| Formula | Symmetry | Case | Theory | Remark | Result |
|---|---|---|---|---|---|
| Au<sub>2</sub>CNPb<sub>4</sub>Rh<sub>2</sub> | I4/mmm | - | MACE-MPA-0 (machine-learned potential) | without LO-TO splitting | highest phonon wavenumber at q = 0 (without LO–TO splitting) 827 cm⁻¹ |
| NaSbO3 | Cmcm | +2% uniaxial strain along [010], other dimensions held | PBEsol | - | E<sub>strain</sub> 3.955 meV/atom; uniaxial tensile stress (negative in compression) 5.666 GPa |
| Ba2Al2O5 | P4/mmm | - | r2SCAN | - | elastic constant C<sub>33</sub> 263.9 GPa; elastic constant C<sub>44</sub> 87.06 GPa; Hill-averaged Poisson ratio 0.263 |
| AuV | R-3m | - | PBEsol | doubtful | DOS within ~0.2 eV of E<sub>F</sub> 1.196 states/eV per atom |